At the r2SCAN level, Ag interstitial in a-HfSiO4 (charge state 0, averaged over the lowest-energy site in each cell) (remark: this method missed its lab check; a learned potential made the glass; an electronic state is unsure) shows a distance from Ag to its nearest atom of 2.47 Å.
At the optB86b-vdW on r²SCAN geometries level, Ti-site Sn (Sn_Ti) in TiTaN2 [I41/amd] (ordered phase of the alloy) (remark: not checked against measurements) shows a solution energy (against bulk Sn and bulk Ti) of 6.81 eV.
According to optB88-vdW on rev-vdW-DF2 geometries, an ordered monolayer of the phosphonic acid C2H7O3P (R-PO(OH)2 → RPO3H* + ½ H2, R = ethyl) on bare Cu(100) substrate (grafting density 4.51 molecules/nm², 2 per simulation cell) (remark: this kind of calculation missed its lab check; such changes were mostly too negative; noisy by about 0.05 eV) has a change in work function on coating of -0.93 eV.
According to LAK on r²SCAN geometries, an O atom (bonded to 2 In and 2 Ga; 3.36 Å from the defect) at an O vacancy (charge +2; the missing O was bonded to 3 In and 1 Ga; nearest metals In at 2.4 Å, In at 2.5 Å, In at 2.5 Å, Ga at 2.5 Å and Ga at 3.2 Å) in amorphous In-Ga-Zn oxide (In:Ga:Zn = 1:4:1) (remark: such values missed their lab check; a learned potential made the glass; includes a lasting rearrangement of the glass) has a quadrupole coupling C_Q of ¹⁷O of -2.39 MHz.
According to HSE06 on r²SCAN geometries, an O atom (bonded to 3 Ga at 1.84 to 1.95 Å) in amorphous ternary oxide containing gallium and zinc in a mole ratio of 1 to 2 (quenched, defect-free, sample ID 6) (remark: such values missed their lab check; a learned potential made the glass) has a quadrupole coupling C_Q of ¹⁷O of 6.01 MHz.
According to HSE06, Al on Si's site next to F on O's site in α-quartz SiO2 [P3221] (in its lowest form at each charge) (remark: not checked against measurements) has a change in formation energy at a hydrostatic volume change of -1.5% (charge 0) of 29 meV, a change in formation energy at a hydrostatic volume change of +1.5% (charge 0) of -30 meV, a change in formation energy at -2% biaxial strain in the (001) plane (charge 0) of 72 meV, a change in formation energy at +2% biaxial strain in the (001) plane (charge 0) of -78 meV, a change in formation energy at -1% strain under uniaxial stress along [100] in the most favourable orientation (charge 0) of 3 meV and a change in formation energy at +1% strain under uniaxial stress along [100] in the most favourable orientation (charge 0) of -30 meV.
At the RPBE ΔSCF on r²SCAN+rVV10 geometries level, a surface Co atom (bonded to 9 Co, and to O of the adsorbate; 0.1 Å above the adsorbate-free surface's top heavy atom; one of 2 alike) beside intact adsorbed butanal on bare Co(0001) (coverage 1.19 per nm²) (remark: its lab check passed, but had no case like this; its calibration, in a metal, may not carry over; about the mean of a spin-split line) shows a core-level Co 2p3/2 binding energy (from the Fermi level, calibrated to one measured line) of 778.15 eV.
At the r²SCAN molecular dynamics level, the Te recoil in Sb2Te3 (antimony telluride) (tetradymite structure, recoil atom with 6 Sb bonds, 140-atom supercell at 0 K, r2SCAN+rVV10 equilibrium lattice, kicked along [0.66 -1 0.34 -0.02], 48° off the nearest bond, line of flight 0.9 Å from the Te atom 4.2 Å ahead, one trajectory, recoil energy 15.7 eV) shows a potential energy over the perfect crystal's (at 883.52 fs) of 7.73 eV and a potential energy over the perfect crystal's (at 1326.02 fs) of 6.31 eV.
At the PBEsol (partly with r²SCAN force constants) + T-matrix and Boltzmann transport level, Ga-site Cr (Cr_Ga) in GaN (gallium nitride) (neutral charge state, spin moment 3 μB, defect density 1×10²⁰ cm⁻³) (remark: the same calculation in r2SCAN missed its lab check; leaves out scattering by the defect's spin or reorientation; from a small supercell, whose images affect the defect strongly; the force constants are rough; sensitive to a small gap between the defect's levels) shows a mean phonon-defect scattering rate from the force-constant change alone (1 THz) of 0.79 ns⁻¹, a mean phonon-defect scattering rate from the force-constant change alone (1.5 THz) of 5.3 ns⁻¹, a mean phonon-defect scattering rate from the force-constant change alone (2 THz) of 26 ns⁻¹, a mean phonon-defect scattering rate from the force-constant change alone (3 THz) of 92 ns⁻¹, a mean phonon-defect scattering rate from the force-constant change alone (4 THz) of 55 ns⁻¹ and a mean phonon-defect scattering rate from the force-constant change alone (6 THz) of 25 ns⁻¹.
At the optB88-vdW//rev-vdW-DF2 level, the dissociation of cyclo[CH(O)CH2CH2CHCHCH2CH2CH]* into COD* and O* on the Pt(111) surface (cod: 1,5-cyclooctadiene) (remark: not checked against measurements) shows a reaction energy (each species adsorbed separately) of -0.24 eV.
At the r²SCAN+rVV10 on rev-vdW-DF2 geometries level, an ordered monolayer of the amine C4H11N (R-NH2 → RNH2*, R = butyl) on bare Ir(111) (remark: this kind of calculation missed its lab check) shows a packing density with the lowest energy per molecule (out of 3.93, 4.49 and 5.24) of 3.93 molecules/nm².
According to LC-ωPBE, a Si dangling bond (backed by two Si and one Ge, a model of the Pb1 centre) near the interface of SiO2 on Si0.5Ge0.5(001) strained to Si (1.0 Å into the Si0.5Ge0.5 from interface 1, total charge 0, reaction: Si• + HF → Si-F + H) (remark: one path at one site in one model; the released atom ends up bonded, not free; not checked against measurements) has a reaction energy (final less initial state) of 0.33 eV.
According to harmonic transition-state theory on RPBE//rev-vdW-DF2, the reaction Al(CH3)2Cl* → Al(CH3)2* + Cl* on Al-terminated RuAl(100) precovered with 1.9 tmm per nm² (1.07 nm² cell, tmm: trimethylenemethane) (remark: the barrier may be too high, as the path starts above the reactants' lowest state; the program warned about an electronic state; may be too fast, as any rise to the separated fragments isn't counted) has a log10 of the forward rate constant in s⁻¹ (200 °C) of 3.0, a log10 of the forward rate constant in s⁻¹ (300 °C) of 4.5, a log10 of the forward rate constant in s⁻¹ (400 °C) of 5.6 and a log10 of the reaction probability per collision from the gas (300 °C, if the layer doesn't block it) of -10.4.
According to r²SCAN+rVV10, the band of the Hf-O stretch of OH bonded to two Hf (the lower in wavenumber of 2 such; one mode per cell) at the reacting site before the step O-HfCl3* + H2O → O-HfCl2(OH)* + HCl (earlier: HfCl4 binds at O-H and loses Cl as HCl) on hydroxylated m-HfO2(-111) surface (OH coverage: 2.3 nm⁻² terminal, 2.3 nm⁻² bridging) (supercell cross-section 1.3 nm²) (remark: such values missed their lab check in r2SCAN+rVV10; less sure, as it couples to atoms that were held) has a harmonic wavenumber of 438 cm-1 and a harmonic wavenumber with D in place of H of 423 cm-1.
At the rev-vdW-DF2 level, H in place of one Si atom 5.0 Å below the Ni/Si-terminated NiSi(010) surface (axes b < a < c, H sits at the side of the vacancy, whose formation is included) (remark: this method missed its lab check on pure metals) shows a substitution energy (H taken from gaseous ½ H2, Si returned to solid Si) of 1.57 eV.
At the rev-vdW-DF2 level, SiH2CH3 on the Co-precovered (20.5 atoms nm⁻²), Co/Si-terminated CoSi(100) surface (cell cross-section 1.17 nm^2) (remark: an adsorbed state may be short-lived) shows a net Bader charge on the adsorbate of 0.01 e, a work function change on adsorption of -0.31 eV and a highest harmonic wavenumber of the adsorbate of 3027 cm-1.